{"formula": "single Na adatom on free-standing pristine monolayer 1H-WSe₂ under 2% biaxial tensile strain", "case": "adatom at its binding site", "xc": "r2SCAN+rVV10", "remark": "the spin state depends on the k-mesh", "atomic moment of sodium by Hirshfeld analysis [μ_B]": 0.00, "spin moment of the whole cell (N↑ − N↓) [μ_B]": 1}